* hydrogen diffusion along the CSL heterointerface of Mo(110) and N-terminated TiN(111), 14:13 surface unit cells, twist angle 0.8°, in-plane strain in TiN of 0.2% and -2.7%: RPBE (remark: the same calculation in r2SCAN missed its lab check; an idealized interface) interstitial H E_m ∥ [-111] 0.66 eV, interstitial H E_m ∥ [1-12] 0.66 eV
* hydrogen diffusion along the Σ11 (113)[1-10] symmetric tilt grain boundary in face-centered cubic iridium: DFT-r2SCAN (remark: this method missed its lab check) interstitial H E_m ∥ [1-10] 0.11 eV, interstitial H E_m ∥ [33-2] 0.57 eV
* H diffusion along the Σ13 (31-40)[0001] symmetric tilt grain boundary in hcp Ru: DFT-r2SCAN (remark: this method missed its lab check) interstitial H E_m ∥ [0001] 0.21 eV, interstitial H E_m ∥ [5-720] 0.76 eV